First-principles data

We ran r2SCAN-D4/SMD//B3LYP-D4 with 12 explicit outer waters on [MoO3F2(H2O)]²⁻ + HF ⇌ [MoO2F3(OH)]²⁻ + H2O in water (remark: not checked against measurements, and ωB97M-V/SMD's mean absolute error on binding constants is 1.8 log units) and found that its log Keq at 25 °C is -0.5.
We ran r2SCAN-D4/SMD//B3LYP-D4 with no outer waters on the aqueous equilibrium [Sn(OH)6]²⁻ + C2H2O4 ⇌ [Sn(C2O4)(OH)4]²⁻ + 2 H2O (ligand, in any protonation state: oxalate) (remark: not checked against measurements, and ωB97M-V/SMD's mean absolute error on binding constants is 8.1 log units) and found that its log Keq at 25 °C is 23.0.
When [Hf(OH)6]²⁻ + C2H5NO2 ⇌ [Hf(C2H4NO2)(OH)5]²⁻ + H2O in water (ligand, in any protonation state: glycinate) is calculated with r2SCAN-D4/SMD//B3LYP-D4 with 12 explicit outer waters (remark: not checked against measurements, and ωB97M-V/SMD's mean absolute error on binding constants is 1.8 log units; a structure keeps a stray imaginary mode), the log Keq at 25 °C is 2.8.
We ran PBE0-D3(BJ)/SMD//B3LYP-D4 with 12 explicit outer waters on the aqueous equilibrium [MoO(OH)4]⁻ + Cl⁻ + H⁺ ⇌ [MoOCl(OH)3(H2O)]⁻ (remark: not checked against measurements, and ωB97M-V/SMD's mean absolute error on binding constants is 1.8 log units) and found that its log Keq at 25 °C is -0.4.